Hf2VN3 in I4/mmm
functional: DFT-PBE
formation enthalpy: -1.50 eV/atom

rhombohedral PtCrK4F12 in R-3m, no. 166
functional: DFT-PBE
cell volume per atom: 16.9 Å³ per atom

tetragonal ordered Ga0.5Al0.5P in P-4m2, no. 115, (100) biaxial strain, ε = -2.4%
functional: DFT-PBEsol
remark: doubtful
⟨ε_∞⟩: 9.425
zero-frequency electronic refractive index (directional average): 3.070

Sn3Ge3Si4 in Imm2, +3.6% biaxial strain in the (100) plane
functional: DFT-PBE
length of lattice vector a: 4.086 Å
lattice parameter b: 4.325 Å
lattice parameter c: 30.65 Å
density: 4.208 g cm⁻³
⟨d_NN⟩: 2.549 Å
min. Sn–1NN distance: 2.626 Å

tetragonal Ti2PbSrO6 in P4/mmm, no. 123, under uniaxial strain of -1% in the [001] direction
functional: DFT-r2SCAN
remark: doubtful
electron effective mass m*: 0.68 m_e

tetragonal NbZrBa2O6 in P4/mmm, no. 123
functional: MACE-MPA-0 (machine-learned potential)
cell volume per atom: 14.9 Å³ per atom

monoclinic Pd3Pt2Mn5 in P2/m, no. 10, (010) biaxial strain, ε = +1.2%
functional: DFT-PBE
longest Pt bond length in the first coordination shell: 3.024 Å
perpendicular strain ε_⊥ along the (010) normal: -1.088 %

CsCl-type LiHg in Pm-3m
functional: DFT-PBE
near-Fermi-level density of states (DOS, window half-width ≈ 0.2 eV): 0.313 states/eV per atom
mean Fermi speed: 11.61 10⁵ m/s
shear modulus (VRH average): 16.89 GPa
isotropic Young's modulus in the Voigt–Reuss–Hill (VRH) scheme: 43.09 GPa
C11: 44.77 GPa
C12: 25.66 GPa

CrVO4-type titanium orthosilicate
functional: AM05
remark: doubtful: it includes the strain energy of another functional's geometry
ΔE (vs. F-43m phase): 124.2 meV atom⁻¹

YCI, atomically thin sheet, biaxially strained in plane by -1.2%
functional: DFT-PBE
vacuum work function: 4.38 eV

trigonal Al6NiCo2 in P-3m1, no. 164
functional: DFT (LDA)
cell volume per atom: 14.4 Å³ per atom

tetragonal SnCdS2 in P4mm, no. 99
functional: DFT (LDA)
cell volume per atom: 22.6 Å³ per atom